Simulation summary

Q: What does revPBE give for Al3PtNi (P3m1, No. 156)?
A: The density of states within about 0.2 eV of the Fermi energy is 0.206 states/eV per atom.